Calculated properties

| Crystal | Case | Method | Remark | Result |
|---|---|---|---|---|
| Cu2O(100) with bridging OH at an areal density of 5.6/nm², standing in for copper's native oxide | reaction HfCpCl3 → Hf(C5H5)Cl2* + Cl* (with one of the surface's OH pulled off it and onto the Hf, so that the unit has no bond to the surface; HfCpCl3 = trichloro(cyclopentadienyl)hafnium), 1.43 nm² cell | r²SCAN+rVV10 | this method missed its lab check on barriers; an approximate top, which may be no true saddle | ΔE‡ relative to the separated reactants -1.31 eV |
| amorphous SiO2 film surface with an areal OH density of 4.1/nm² | reaction [C4H10O3P]* + Mo(cht)(CO)3 → [C4H10O3P]Mo(cht)(CO)2* + CO (Mo(cht)(CO)3 = tricarbonyl(cycloheptatriene)molybdenum) at a full inhibitor layer of butylphosphonic acid (bound by BuPO3H2 + OH* → PC4H10O3* + H2O; 3.4 per nm²), 1.45 nm² cell | HSE06-D3(BJ)//r²SCAN+rVV10 | not checked against measurements; a spectator ligand has slipped on or left its metal; an unconfirmed saddle; one patch of a glass that a learned potential made; the slab has a lower form | ΔE‡ relative to the separated reactants 1.06 eV; Ea from the adsorbed state 1.84 eV |
| bare (110) face of tungsten | reaction Mo(CO)6 → Mo(CO)6* (between the inhibitors) at a full inhibitor layer of ethanol (bound by EtOH → C2H5O* + ½ H2; 6.7 per nm²), 1.48 nm² cell | optB88-vdW//r²SCAN+rVV10 | not checked against measurements; the inhibitors move aside, over an unknown barrier; the top may be a constrained point on the way into the layer | ΔE‡ relative to the separated reactants 2.33 eV; Ea from the adsorbed state 2.87 eV |
| bare (111) face of copper | reaction [C4H9S]* + HfI4 → I* + [C4H9S]HfI3 at a full inhibitor layer of butanethiol (bound by BuSH → C4H9S* + ½ H2; 6.1 per nm²), less one molecule per cell,, 1.48 nm² cell | rev-vdW-DF2//r²SCAN+rVV10 | not checked against measurements; from a constrained structure, not a true saddle | ΔE‡ relative to the separated reactants 1.09 eV; Ea from the adsorbed state 1.64 eV |
| amorphous Si3N4 film surface with NH2 and NH site densities of 4.3 and 4.3 nm⁻², respectively | reaction N-H* + Ru(EtCp)2 → N-Ru(EtCp)* + EtCpH (Ru(EtCp)2 = bis(ethylcyclopentadienyl)ruthenium) at a full inhibitor layer of methanesulfonic acid (bound by MeSO3H + NH2* → CH3SO3* + NH3; 3.4 per nm²), 1.16 nm² cell | rev-vdW-DF2//r²SCAN+rVV10 | not checked against measurements; a higher saddle may lie on the way; its edge-sharing tetrahedra may be unusually reactive; one patch of a glass that a learned potential made; the slab has a lower form | ΔE‡ relative to the separated reactants 3.80 eV; Ea from the adsorbed state 4.48 eV; change in transition-state energy due to the inhibitor (inhibited − uninhibited, most favorable site on each) 2.17 eV |
| amorphous Al2O3 film surface with an areal OH density of 7.2/nm² | reaction [CH3O3S]* + Mo(CO)6 → [CH3O3S]Mo(CO)5* + CO at a full inhibitor layer of methanesulfonic acid (bound by MeSO3H + OH* → CH3SO3* + H2O; 3.6 per nm²), 1.11 nm² cell | optB88-vdW//r²SCAN+rVV10 | not checked against measurements; one patch of a glass that a learned potential made; the slab has a lower form | ΔE‡ relative to the separated reactants 0.80 eV; Ea from the adsorbed state 1.46 eV; energy change of reaction from isolated reactants to adsorbed products 0.33 eV; E(separated products) − E(separated reactants) 0.58 eV |
| amorphous HfO2 film surface with an areal OH density of 6.7/nm² | reaction Hf(NEtMe)4 → HfC12H32N4(H)* (in which the surface's O-H bond parts, with what it took from the surface in brackets; Hf(NEtMe)4 = tetrakis(ethylmethylamido)hafnium) at a full inhibitor layer of bis(dimethylamino)dimethylsilane (bound by SiMe2(NMe2)2 + H* → SiC4H12N* + C2H7N; 1.7 per nm²), less one molecule per cell,, 1.19 nm² cell | HSE06-D3(BJ)//r²SCAN+rVV10 | not checked against measurements; one patch of a glass that a learned potential made | ΔE‡ relative to the separated reactants -1.63 eV; change in transition-state energy due to the inhibitor (inhibited − uninhibited, most favorable site on each) 0.13 eV |
| pristine TiN(100) | reaction Mo(C6H6)2 → C12H11Mo* + H* (by C-H scission, on the surface's metal atoms) at a full inhibitor layer of bis(dimethylamino)dimethylsilane (bound by SiMe2(NMe2)2 → SiC4H12N* + C2H6N*; 1.1 per nm²), 1.78 nm² cell | rev-vdW-DF2//r²SCAN+rVV10 | not checked against measurements; a structure isn't fully relaxed; from a constrained structure, not a true saddle | ΔE‡ relative to the separated reactants 1.47 eV; change in transition-state energy due to the inhibitor (inhibited − uninhibited, most favorable site on each) 1.00 eV |
| bare (0001) face of ruthenium | reaction Ru(C6H6)(chd) → C12H13Ru* + H* (by C-H scission; Ru(C6H6)(chd) = (benzene)(1,3-cyclohexadiene)ruthenium) at a full inhibitor layer of acetylacetone (enol) (bound by Hacac → C5H7O2* + ½ H2; 2.5 per nm²), less one molecule per cell,, 1.57 nm² cell | rev-vdW-DF2//r²SCAN+rVV10 | not checked against measurements; a spectator ligand has slipped on or left its metal | ΔE‡ relative to the separated reactants 0.30 eV; Ea from the adsorbed state 1.07 eV; change in transition-state energy due to the inhibitor (inhibited − uninhibited, most favorable site on each) 2.93 eV |